{"compound": "Mo2IrO6", "space_group": "P-3m1, no. 164", "system": "under an applied pressure of 10 GPa", "method": "DFT-PBEsol", "remark": "not the ground state", "volume [Å³/atom]": 9.5}
{"compound": "CoRh3Sb4P4", "space_group": "P1, no. 1", "method": "DFT-r2SCAN", "volume [Å³/atom]": 17.9}